Computed values

r²SCAN run on tetragonal Al2Cu3Mg [P4/mmm, #123] finished: real dielectric function ε_1(633 nm) = -15, imaginary permittivity ε″ at 633 nm = 33
r²SCAN run on V3Mo7 [C2/m] finished: real dielectric function ε_1(633 nm) = -1.1, imaginary permittivity ε″ at 633 nm = 28
r²SCAN run on tetragonal Au3Pd4Hf [P4/mmm, #123] finished: real dielectric function ε_1(633 nm) = 3.4, imaginary permittivity ε″ at 633 nm = 39
r²SCAN run on orthorhombic Sn3CaS4 [Cmmm, #65] finished: real dielectric function ε_1(633 nm) = 14, imaginary permittivity ε″ at 633 nm = 11
r²SCAN run on orthorhombic Al5Ti [Cmmm, #65] finished: real dielectric function ε_1(633 nm) = -1.5, imaginary permittivity ε″ at 633 nm = 32
r²SCAN run on tetragonal TiMgY2N [P4/mmm, #123] finished: real dielectric function ε_1(633 nm) = 4.0, imaginary permittivity ε″ at 633 nm = 15
r²SCAN run on Ba4Rh2Ag5 [P2/m] finished: real dielectric function ε_1(633 nm) = 0.43, imaginary permittivity ε″ at 633 nm = 14
r²SCAN run on orthorhombic Ir3Mo2B5 [Imm2, #44] finished: real dielectric function ε_1(633 nm) = 4.2, imaginary permittivity ε″ at 633 nm = 24
r²SCAN run on tetragonal SnMoHf2 [P4/mmm, #123] finished: real dielectric function ε_1(633 nm) = 8.2, imaginary permittivity ε″ at 633 nm = 24
r²SCAN run on tetragonal Zn3CuSr2Ge4 [P-4m2, #115] finished: real dielectric function ε_1(633 nm) = 4.9, imaginary permittivity ε″ at 633 nm = 13
r²SCAN run on L12 Pb3Pu finished: real dielectric function ε_1(633 nm) = -22, imaginary permittivity ε″ at 633 nm = 30
r²SCAN run on orthorhombic RhYSi [Pnma, #62] finished: real dielectric function ε_1(633 nm) = 6.7, imaginary permittivity ε″ at 633 nm = 14
r²SCAN run on orthorhombic Zn6PtNi [Fmmm, #69] finished: real dielectric function ε_1(633 nm) = -12, imaginary permittivity ε″ at 633 nm = 18
r²SCAN run on hexagonal Nb4Zr9O3 [P6_3/mmc, #194] finished: real dielectric function ε_1(633 nm) = -1.9, imaginary permittivity ε″ at 633 nm = 28
r²SCAN run on tetragonal AuPt4Ni5 [P4/mmm, #123] finished: real dielectric function ε_1(633 nm) = -15, imaginary permittivity ε″ at 633 nm = 20
r²SCAN run on tetragonal Zn2AgNb [P4/mmm, #123] finished: real dielectric function ε_1(633 nm) = -2.0, imaginary permittivity ε″ at 633 nm = 17
r²SCAN run on YScAu4Ga2 [R-3m] finished: real dielectric function ε_1(633 nm) = -13, imaginary permittivity ε″ at 633 nm = 13
r²SCAN run on tetragonal AgFeZr2 [P4/mmm, #123] finished: real dielectric function ε_1(633 nm) = 0.50, imaginary permittivity ε″ at 633 nm = 17
r²SCAN run on Nb6GaSn [Amm2] finished: real dielectric function ε_1(633 nm) = -0.04, imaginary permittivity ε″ at 633 nm = 26
r²SCAN run on orthorhombic Ir3La2Ge5 [Ibam, #72] finished: real dielectric function ε_1(633 nm) = 6.4, imaginary permittivity ε″ at 633 nm = 15
r²SCAN run on monoclinic AuCuPt2 [C2/m, #12] finished: real dielectric function ε_1(633 nm) = -12, imaginary permittivity ε″ at 633 nm = 19
r²SCAN run on rhombohedral Al3RhSc2 [R-3m, #166] finished: real dielectric function ε_1(633 nm) = -6.6, imaginary permittivity ε″ at 633 nm = 15
r²SCAN run on Tm3Pt2Ga9 [Immm] finished: real dielectric function ε_1(633 nm) = 4.3, imaginary permittivity ε″ at 633 nm = 25
r²SCAN run on hexagonal CuSc3C2 [P6_3/mmc, #194] finished: real dielectric function ε_1(633 nm) = -4.0, imaginary permittivity ε″ at 633 nm = 31